[DD-RSH-CAM] ordered Ga0.75Al0.25P (P-43m, cubic), K substitutional on Al, ordered alloy: transition level above valence band (-1/-2) = 1.31 eV, transition level below conduction band (-1/-2) = 1.06 eV
[HSE] ordered In0.5Al0.5P (P-4m2, tetragonal), Ru interstitial (remark: a lower state may be missing; less sure for a partly filled d or f shell; this method missed its lab check): transition level above valence band (+2/+1) = 0.53 eV, transition level below conduction band (+2/+1) = 1.74 eV, transition level above valence band (+1/0) = 1.06 eV, transition level below conduction band (+1/0) = 1.21 eV
[HSE] hafnon (HfSiO4), Pt interstitial (remark: a lower state may be missing; spin-orbit coupling matters here, and is left out; less sure for a partly filled d or f shell; the host's gap may be too narrow; this method missed its lab check): transition level above valence band (0/-2) = 5.19 eV, transition level below conduction band (0/-2) = 2.06 eV, transition level above valence band (-2/-4) = 6.57 eV, transition level below conduction band (-2/-4) = 0.67 eV
[HSE] o-HfO2 (Pca21, orthorhombic), Fe interstitial (remark: a lower state may be missing; less sure for a partly filled d or f shell; the host's gap may be too narrow; this method missed its lab check): transition level above valence band (+4/+3) = 0.99 eV, transition level below conduction band (+4/+3) = 5.11 eV, transition level above valence band (+3/+2) = 2.03 eV, transition level below conduction band (+3/+2) = 4.06 eV, transition level above valence band (+2/+1) = 3.21 eV, transition level below conduction band (+2/+1) = 2.89 eV
[PBEsol on r2SCAN geometries] interstitially incorporated Ag in amorphous La2O3, energetically preferred site of each cell, arithmetic mean over cells (remark: not checked against measurements; a learned potential made the glass; this method may prefer other sites): transition level above valence band (+1/-1) = 1.86 eV
[r2SCAN with HSE06 band edges] rhombohedral TiBaO3, Zn substitutional on Ba (remark: the carriers may be the host's own; a charge may not be stable; the host's gap is unsure; the carriers probably lie mostly on the host's atoms): transition level above valence band (+4/+2) = 0.63 eV, transition level below conduction band (+4/+2) = 3.33 eV, transition level above valence band (+2/0) = 0.80 eV, transition level below conduction band (+2/0) = 3.16 eV
[HSE06 on r2SCAN geometries] Ir interstitial in amorphous SiOCN with an H content of 11%, energetically preferred site of each cell, arithmetic mean over cells (remark: not checked against measurements; the glass is a bond-switching model; charge or spin leaves the guest in some cells; inside a band): transition level above valence band (+3/+2) = -0.09 eV
[HISS] hexagonal La2O3 (P-3m1, trigonal), C substitutional on O, net magnetization 1 μB (q = +1), 2 μB (q = 0), metastable geometry for q = 0 (remark: one charge is never the lowest (negative U); this method missed its lab check): transition level above valence band (+1/0) = 5.00 eV, transition level below conduction band (+1/0) = 0.89 eV
[HSE] vanadium on Mo's site beside O on Se's site in free-standing monolayer 2H-MoSe2 (remark: such values missed their lab check): transition level above valence band (+1/0) = -0.15 eV, transition level below conduction band (+1/0) = 2.12 eV, transition level relative to the vacuum level (+1/0) = -5.87 eV, transition level above valence band (0/-1) = 0.78 eV, transition level below conduction band (0/-1) = 1.20 eV, transition level relative to the vacuum level (0/-1) = -4.95 eV
[DD-r2SCAN] wurtzite AlN (P63mc), Ta on Al's site, net spin 2 μB at charge 0 and 3 μB at charge -1: transition level above valence band (0/-1) = 5.68 eV, transition level below conduction band (0/-1) = 0.97 eV
[r2SCAN with HSE06 band edges] ordered Ga0.25Al0.75P (P-43m, cubic), Fe substitutional on Ga, ordered alloy (remark: less sure for a partly filled d or f shell; this method missed its lab check): transition level above valence band (0/-1) = 1.38 eV, transition level below conduction band (0/-1) = 0.93 eV
[r2SCAN with HSE06 band edges] Si2CN4 (Aea2, orthorhombic), Au substitutional on Si (remark: spin-orbit coupling matters here, and is left out; less sure for a partly filled d or f shell; an unsure finite-size correction; the host's gap may be too narrow): transition level above valence band (-2/-3) = 3.98 eV, transition level below conduction band (-2/-3) = 1.79 eV
[DD-RSH-CAM] alpha-Si3N4 (P31c), interstitial Mn (remark: a lower state may be missing; less sure for a partly filled d or f shell; this method missed its lab check): transition level above valence band (-1/-2) = 5.96 eV, transition level below conduction band (-1/-2) = 1.30 eV
[HSE] MgO (Fm-3m), Ni on Mg's site, in its lowest form at each charge (remark: not checked against measurements): transition level above valence band (0/-1) = 5.49 eV, pressure coefficient of the transition level's height above the valence band (0/-1) = 29 meV/GPa, pressure coefficient of the transition level's depth below the conduction band (0/-1) = 35 meV/GPa
[r2SCAN with HSE06 band edges] luzonite Ga0.75Al0.25As, Bi substitutional on Ga, ordered alloy (remark: spin-orbit coupling matters here, and is left out): transition level above valence band (+1/0) = 0.79 eV, transition level below conduction band (+1/0) = 0.88 eV
[DD-r2SCAN] wurtzite BeO, vacancy–F defect pair (V_Be–F_O), ground-state configuration in each charge state (remark: the spin is unsure; not checked against measurements): transition level above valence band (+1/0) = 2.32 eV, pressure coefficient of the transition level's height above the valence band (+1/0) = -4 meV/GPa, pressure coefficient of the transition level's depth below the conduction band (+1/0) = 55 meV/GPa
[DD-RSH-CAM] HfZrO4 (Cmmm), Er on Hf's site (remark: a lower state may be missing; the carriers may be the host's own; a charge may not be stable; this method missed its lab check; 4f levels left out): transition level above valence band (+1/0) = 1.02 eV
[HISS] diamond cubic Si (Fd-3m), C on Si's site next to interstitial N, net spin 1 μB at charge 0 and 0 μB at charge -1 (remark: this method missed its lab check): transition level above valence band (0/-1) = 1.31 eV, transition level below conduction band (0/-1) = 0.12 eV
[G0W0@r2SCAN + r2SCAN+rVV10 relaxation energies] ordered AlSb0.75As0.25 (P-43m, cubic), Pd interstitial, ordered alloy (remark: a lower state may be missing; spin-orbit coupling matters here, and is left out; less sure for a partly filled d or f shell; not converged with the cell's size; not checked against measurements): transition level above valence band (+1/0) = 0.20 eV
[PBEsol on r2SCAN geometries] interstitially incorporated Ag in amorphous Zn2SiO4, energetically preferred site of each cell, arithmetic mean over cells (remark: not checked against measurements; a learned potential made the glass; a charge between them is left out, as it didn't stay on the guest): transition level above valence band (+1/-1) = 2.20 eV
[r²SCAN] C-type Y2O3, Sb substitutional on Y, ground-state configuration in each charge state (remark: its two charges lie on unlike sites or axes; not checked against measurements): transition level above valence band (0/-2) = 3.73 eV, pressure coefficient of the transition level's height above the valence band (0/-2) = 38 meV/GPa, pressure coefficient of the transition level's depth below the conduction band (0/-2) = -11 meV/GPa
[HISS] c-BN, B monovacancy, net magnetization 2 μB (q = +1), 3 μB (q = 0), metastable geometry for q = +1 (remark: may be a broken-symmetry spin state; this method missed its lab check): transition level above valence band (+1/0) = 0.75 eV, transition level below conduction band (+1/0) = 5.90 eV
[DD-RSH-CAM] Al7BN8 (Cm, monoclinic), As interstitial, ordered alloy (remark: a lower state may be missing; this method missed its lab check): transition level above valence band (+3/+1) = 2.62 eV, transition level below conduction band (+3/+1) = 3.28 eV, transition level above valence band (+1/-1) = 3.94 eV, transition level below conduction band (+1/-1) = 1.96 eV, transition level above valence band (-1/-3) = 4.71 eV, transition level below conduction band (-1/-3) = 1.18 eV
[DD-RSH-CAM] stibnite Sb2S3 (Pnma), interstitial Pd (remark: a lower state may be missing; less sure for a partly filled d or f shell; a charge may not be stable; this method missed its lab check): transition level above valence band (+4/+2) = 0.18 eV, transition level below conduction band (+4/+2) = 1.63 eV, transition level above valence band (+2/+1) = 0.71 eV, transition level below conduction band (+2/+1) = 1.10 eV, transition level above valence band (+1/0) = 0.78 eV, transition level below conduction band (+1/0) = 1.04 eV
[r2SCAN with HSE06 band edges] zircon (ZrSiO4), B substitutional on O (remark: a charge may not be stable; the host's gap may be too narrow): transition level above valence band (+1/0) = 4.54 eV, transition level below conduction band (+1/0) = 1.91 eV, transition level above valence band (0/-1) = 4.54 eV, transition level below conduction band (0/-1) = 1.90 eV
[r²SCAN] zinc-blende GaP (F-43m), Mg on Ga's site next to a vacancy of P, in its lowest form at each charge (remark: not checked against measurements): transition level above valence band (-1/-2) = 1.35 eV, pressure coefficient of the transition level's height above the valence band (-1/-2) = -17 meV/GPa, pressure coefficient of the transition level's depth below the conduction band (-1/-2) = -2 meV/GPa
[HISS] theta-Al2O3, H interstitial, spin magnetic moments of 1 and 0 μB in charge states 0 and -1, respectively (remark: one charge is never the lowest (negative U); this method missed its lab check): transition level above valence band (0/-1) = 3.89 eV, transition level below conduction band (0/-1) = 3.95 eV
[HSE] zinc-blende ZnS (F-43m), C on S's site (remark: the host's gap may be too narrow): transition level above valence band (+3/+2) = 0.46 eV, transition level below conduction band (+3/+2) = 2.92 eV, transition level above valence band (-1/-2) = 1.95 eV, transition level below conduction band (-1/-2) = 1.43 eV
[HSE] rhombohedral Bi2Se3 (R-3m, rhombohedral), P substitutional on Bi (remark: spin-orbit coupling matters here, and is left out; a charge may not be stable; this method missed its lab check): transition level above valence band (+2/0) = 0.08 eV, transition level below conduction band (+2/0) = 0.76 eV
[HSE] zinc-blende GeSi (F-43m), Na on Ge's site: transition level above valence band (+1/0) = 0.24 eV, transition level below conduction band (+1/0) = 0.85 eV
[r2SCAN with HSE06 band edges] orthorhombic perovskite ZrPbO3 (Pbam, orthorhombic), Pt interstitial (remark: a lower state may be missing; spin-orbit coupling matters here, and is left out; less sure for a partly filled d or f shell; the host's gap is unsure): transition level above valence band (+2/0) = 1.93 eV, transition level below conduction band (+2/0) = 1.93 eV, transition level above valence band (0/-2) = 3.19 eV, transition level below conduction band (0/-2) = 0.67 eV, transition level above valence band (-2/-4) = 3.47 eV, transition level below conduction band (-2/-4) = 0.38 eV
[DD-r2SCAN] 4H-SiC, vanadium substitutional on Si complexed with an As substitutional on Si, Si_h–Si_k site pair, M(q = +2) = 0 μ_B, M(q = +1) = 1 μ_B (remark: the pair isn't bound at some charges): transition level above valence band (+2/+1) = 0.70 eV, transition level below conduction band (+2/+1) = 2.80 eV